DFT results

| Crystal | Symmetry | Case | Method | Remark | Result |
|---|---|---|---|---|---|
| 5-layer-thick MoS2 nanosheet stacked as AbA BcB CaC AbA BcB | - | bottom-up stacking notation, uppercase anions | rev-vdW-DF2 | not checked against measurements; this method probably binds layers somewhat too strongly | interlayer binding energy Eb per interface 22.66 meV/Å^2 |
| α-cristobalite SiO2(101) with 4.9 Q³ silanols/nm² | - | surface O atom (bonded to H and Si, and to Cu of the adsorbate; 0.1 Å above the adsorbate-free surface's top heavy atom) beside the adsorbed product of the step O-Cu(hfac)* + HCOOH → O-Cu(O2CH)* + Hhfac (earlier: Cu(hfac)2 binds at O-H and loses hfac as Hhfac), θ = 0.61 nm⁻² | r²SCAN+rVV10 | the product may have lower forms | bonded O–H distance 0.96 angstrom; bonded O–Si distance 1.66 angstrom; bond length between surface O and adsorbate Cu 2.07 angstrom |
| zinc-blende gallium phosphide | #216 | substitutional sulfur impurity at the phosphorus site adjacent to a gallium-site vacancy, charge 0, spin 1, about C3v symmetry, nucleus: S with 3 Ga at 2.35 Å, part of the defect, 3.81 Å from the atom with the most spin | HSE06 | the isotropic part lacks core polarization | isotropic ³³S hyperfine constant -1.89 MHz; b(³³S) [A∥ = a + 2b] -0.04 MHz |
| non-crystalline Ga-Zn oxide of metal composition Ga:Zn = 1:5 | - | Ga atom (neighbours O at 1.84, 1.84 and 1.85 Å; H at 1.67 Å; nearest metal Zn at 3.04 Å; 1.67 Å from the defect) at an O vacancy holding one H (charge +1; as H on metal; the missing O was bonded to 1 Ga and 2 Zn; nearest metals Ga at 1.7 Å, Zn at 1.9 Å, Zn at 2.1 Å, Ga at 3.2 Å and Zn at 3.2 Å) | LAK on r²SCAN geometries | such values missed their lab check; a learned potential made the glass | ⁷¹Ga quadrupolar coupling constant C_Q 7.1 MHz; asymmetry parameter of the nuclear quadrupole interaction 0.46 |
| rutile-phase TiO2 containing 1 Ga and 1 V in place of Ti atoms per 16 formula units | - | single-domain Cm phase, lowest-energy configuration sampled, clamped at its stress-free lattice, 0 K, parent rutile axes ordered a ≤ b | r²SCAN+rVV10 with PBEsol's Born charges and ε∞ | this method missed its lab check; the cell is polar, so this may be a frozen ferroelectric's response; undoped rutile TiO2 comes out much too soft | average total (electronic + ionic) dielectric constant 172; static dielectric constant ε0 in the a direction 162; static dielectric constant along b 162; static dielectric tensor component εcc 191 |
| cristobalite-like germanium diselenide | #122 | substitutional erbium impurity at the germanium site | r²SCAN+rVV10 with HSE06 band edges | a further charge may be stable; this method missed its lab check | most positive stable charge 1 e; lowest stable charge state -1 e |
| the reaction Si2H6* → SiH3SiH2* + H* on Si-terminated NiSi2(111) precovered with 7.8 CO per nm² | - | 1.15 nm² cell | r²SCAN+rVV10//rev-vdW-DF2 | the same calculation in rev-vdW-DF2 missed its lab check on clean surfaces' barriers; the layer has a lower arrangement that the search missed; the surface itself rearranges; counts from the reactant's rearranged layer; the top may be too high, as its layer is in a higher form than the reactant's; the layer is metastable; any barrier to entering the layer is left out; only an estimate, as no saddle converged | ETS relative to the gas-phase reactant 0.15 eV |
| non-crystalline In-Zn oxide of metal composition In:Zn = 2:1 | - | Zn atom (bonded to 4 O; 3.48 Å from the defect) at interstitial H (charge -1; as H on metal; nearest metals In at 1.8 Å, In at 1.9 Å, Zn at 2.6 Å, In at 3.2 Å and Zn at 3.5 Å) | HSE06 on r²SCAN geometries | such values missed their lab check; a learned potential made the glass; usually not the lowest form at this charge | ⁶⁷Zn C_Q -13.6 MHz |
| OH-terminated amorphous InGaZnO4 (6.9 OH nm⁻²) | - | N atom (in C6H16N2Zr; bonded to 2 C and Zr; one of 2 alike) of the adsorbed product of the step O-H* + O-Zr(NEtMe)3* → (O)2Zr(NEtMe)2* + HNEtMe (earlier: Zr(NEtMe)4 binds at O-H and loses NEtMe as HNEtMe), θ = 0.86 nm⁻² | HSE06 ΔSCF on r²SCAN+rVV10 geometries | not checked against measurements; one small patch, and a learned potential made the glass; the surface is metastable, as it has a lower form; the product may have lower forms | N 1s core-level shift (CLS) referenced to N bonded to 2 C and Zr in a free Zr(NMeEt)4 molecule -0.39 eV |
| hydroxylated α-Al2O3(1-102), with 4.1 terminal OH and 4.1 bridging OH per nm², after adsorbing 6.6 HF per nm² | - | 1.22 nm² surface cell | HSE06//r²SCAN+rVV10 | a rebuilt layer, which a real surface needn't reach; the starting surface has a lower form | valence band edge of the top half of the slab, referenced to the vacuum level -7.58 eV; CBM of the slab's upper half vs. vacuum -0.91 eV |
| the aqueous cleavage of the Ge-Si bond of GeH(OH)2-SiH3 (a cluster model of SiGe) by F⁻ with NH4⁺ | - | 3 further explicit waters, etchant at 1 mol/L, its parts already together, associative path | ωB97M-V/SMD//B3LYP-D4 | this method missed its lab check; the change with temperature is unreliable; ωB97M-V's barriers for Ge and SiGe are far above those from measured etch rates | activation free energy at 80 °C (largest rise from the reactants or any earlier minimum) 148.1 kJ/mol; per-bond log10 TST rate (rate in s⁻¹) for 1 M preassociated etchant at T = 80 °C -9.0 |
| wurtzite aluminum nitride | #186 | substitutional beryllium impurity at the aluminum site adjacent to a substitutional hafnium impurity at the aluminum site, charge -1, spin 1/2, about C1 symmetry, nucleus: Al with 4 N at 1.88 to 1.92 Å, 3.0 Å from the atom with the most spin | DD-PBE0 on HSE06 geometries | the isotropic part lacks core polarization | isotropic component of the aluminum-27 hyperfine interaction 3.28 MHz; ²⁷Al anisotropic hyperfine constant b (A∥ = a + 2b) 6.33 MHz |